Calculated properties

| Crystal | Space group | Case | Functional | Result |
|---|---|---|---|---|
| Ti3RuZn2 | - | (101) film, about 9 Å thick ({310} on the underlying cubic axes), with Hf for the outermost Ti | HSE06 | density of states within about 0.2 eV of the Fermi level 0.363 states/eV per atom; spin polarisation near the Fermi level -48.54 %; largest spin moment on one atom 1.217 μB |
| Sc-Ru-Co compound Sc<sub>2</sub>RuCo | P4/mmm | (110) surface plane, 4.4 Å film | PBEsol | density of states within about 0.2 eV of the Fermi level 1.225 states/eV per atom; spin polarisation near the Fermi level -45.92 %; largest spin moment on one atom 0.953 μB |
| Mg-Ag-Cu compound MgAg<sub>2</sub>Cu | I4/mmm | (100) surface plane, 6.0 Å film | r²SCAN+D3(BJ) | density of states within about 0.2 eV of the Fermi level 0.329 states/eV per atom |
| Rh-Zn compound Rh<sub>5</sub>Zn | - | (101)-oriented slab, about 10 Å thick ({331} on the underlying cubic axes), with Pt for the outermost Rh | LDA | density of states within about 0.2 eV of the Fermi level 1.253 states/eV per atom |